BaFeRhAs2 (I-4m2), neutral Rh-on-As antisite, 25-atom cell by r2SCAN → spin polarisation near the Fermi level -4.79 %, largest spin moment on one atom 3.081 μB
AgAu2Mn (100) surface (No. 119), 6.0 Å film by PBEsol (remark: doubtful) → spin polarisation near the Fermi level -28.33 %
CoCu2Ba2O2S2 (No. 139), neutral interstitial helium atom (He_i), 36-atom cell by PBEsol (remark: doubtful) → spin polarisation near the Fermi level -63.74 %, net spin moment of the cell 7.989 μB
PdCo4Fe5 (101) surface (No. 83), 10.4 Å film by r²SCAN+rVV10 (remark: doubtful) → spin polarisation near the Fermi level -52.15 %
WRbCl6 (No. 166), substitutional vanadium on the tungsten site, 1 in 4 by r2SCAN → spin polarisation near the Fermi level 87.80 %, net spin moment of the cell 3 μB, largest spin moment on one atom 0.979 μB
NiCoSi (No. 62), substitutional magnesium on the silicon site (Mg_Si), 1 in 8 by PBEsol → spin polarisation near the Fermi level -1.95 %
Mn4NbZr (No. 164) by r2SCAN (remark: doubtful) → spin polarisation near the Fermi level 10.87 %, largest spin moment on one atom 3.352 μB, Poisson's ratio (Hill average) 0.112, longitudinal speed of sound in a polycrystal 5.446 km/s, transverse speed of sound in a polycrystal 3.599 km/s, elastic Debye temperature 469.0 K
NiFe5Hf6 (No. 12), substitutional zinc on the iron site (Zn_Fe) (site 2 of 3), 1 in 10 by r²SCAN+rVV10 → spin polarisation near the Fermi level 6.01 %, largest spin moment on one atom 1.286 μB
nickel aluminate (NiAl2O4) (No. 141), substitutional sodium on the nickel site (Na_Ni), 1 in 4 by r2SCAN → spin polarisation near the Fermi level -100 %, net spin moment of the cell 7 μB, largest spin moment on one atom 1.844 μB
AlCoIrTi (No. 99), neutral cobalt-site vacancy (V_Co), 32-atom cell by HSE06 → spin polarisation near the Fermi level 75.94 %, largest spin moment on one atom 1.581 μB
Cu2NiCo (No. 156), substitutional gallium on the nickel site (Ga_Ni) (next to 3 Co, 3 Cu and 6 Ni), 25% Ga by r2SCAN (remark: doubtful) → spin polarisation near the Fermi level -45.53 %, net spin moment of the cell 8.793 μB
LiCaCoH6, (110) film, about 9 Å thick, with Cl for the outermost H by PBEsol (remark: doubtful) → spin polarisation near the Fermi level 9.61 %, largest spin moment on one atom 0.480 μB
TlVF2 (11-20) surface (No. 166), 8.2 Å film by r2SCAN → spin polarisation near the Fermi level 21.02 %, largest spin moment on one atom 2.423 μB
Ga2Co2Sr (100) surface (No. 139), 4.1 Å film by PBEsol (remark: doubtful) → spin polarisation near the Fermi level -46.55 %
cubic Laves phase YbFe2 (Fd-3m), neutral Yb vacancy, 24-atom cell by MGGAC (remark: 4f moments left out) → spin polarisation near the Fermi level -73.28 %, net spin moment of the cell 40.21 μB, largest spin moment on one atom 2.770 μB
SnVS4 (No. 13) by r²SCAN+D3(BJ) (remark: doubtful: differences from other cells or methods may come from unequal k-meshes, smearings or other settings) → spin polarisation near the Fermi level 87.14 %